According to r2SCAN meta-GGA, Y₂NiRuGa₄ (space group Amm2) has a volume per atom of 17.8 Å3/atom.

According to r²SCAN+U+rVV10, Sr₂CrCl₆ (space group P2₁/c) has a μ0M of 0.21 T.

At the r2SCAN meta-GGA level, Ni3AlSi (space group C2/m) shows an ε″ (interband, 0.5 eV) of 59, an ε″ (interband, 0.75 eV) of 36, an ε″ (interband, 1 eV) of 26, an ε″ (interband, 1.25 eV) of 21, an ε″ (interband, 1.5 eV) of 19 and an ε″ (interband, 2 eV) of 13.

At the HSE06 hybrid DFT level, Cu2ZnSiS4 (space group Pc) shows a theoretical min. direct gap of 3.06 eV and a theoretical band gap with SOC of 3.05 eV. Experimentally, Cu2ZnSiS4 (orthorhombic, wurtzite-derived, Pmn21) has a band gap of 2.94 eV. Experimentally, Cu2ZnSiS4 (wurtz-stannite, Pmn21) has a smallest direct gap of 3.39 eV (single crystal, E perpendicular to c, extrapolated to 0 K, piezoreflectance).

According to r2SCAN meta-GGA, Sr₂Ag₃US₆ (space group C2/m) has a theoretical min. direct gap of 1.20 eV and a theoretical band gap with SOC of 1.12 eV.

At the r2SCAN meta-GGA level, Nb₂Mn (space group I4/mmm) shows a Mn quadrupolar coupling constant CQ (absolute value) of 7.68 MHz and a highest ν_NQR(Mn) of 2.30 MHz.

According to r2SCAN meta-GGA, MnPd₉Zn₂ (space group P4/mmm) has a volume per atom of 14.6 Å3/atom.

According to r2SCAN meta-GGA, YbNiGe₂ (space group Immm) has an ε″ (interband, 0.5 eV) of 69, an ε″ (interband, 0.75 eV) of 55, an ε″ (interband, 1 eV) of 31, an ε″ (interband, 1.25 eV) of 27, an ε″ (interband, 1.5 eV) of 23 and an ε″ (interband, 2 eV) of 17.

According to r2SCAN meta-GGA, Pt₅Ge₂ (space group C2/c) has an intraband plasma frequency of 3.30 eV, a r.m.s. Fermi speed of 3.82 ×10⁵ m/s, a product of electrical resistivity ρ and carrier mean free path λ of 18.9 ×10⁻¹⁶ Ω m², a smallest principal plasma frequency of 2.81 eV, a Drude plasma energy (maximum over directions) of 3.90 eV and a resistivity scaling figure of merit ρλ for the best axis of 14.0 ×10⁻¹⁶ Ω m².

At the r2SCAN meta-GGA level, ZrFeIrIn (space group F-43m) shows a volume per atom of 16.9 Å3/atom.

According to r2SCAN meta-GGA, TaFeAl (space group Imma) has an electric field gradient Vzz at Ta of 3.83 ×10²¹ V/m², a Ta-site field-gradient asymmetry parameter of 0.59, a Ta quadrupolar coupling constant CQ (absolute value) of 294 MHz, a highest ν_NQR(Ta) of 60.7 MHz, an electric field gradient Vzz at Fe of -2.20 ×10²¹ V/m² and a Fe-site field-gradient asymmetry parameter of 0.57.

According to r²SCAN+rVV10, AuSnSbTe₃ (space group P2₁/m) has a shortest Au–Te bond length of 2.76 Å, a shortest Sb–Te bond length of 2.90 Å and a shortest Au–Sn bond length of 3.07 Å.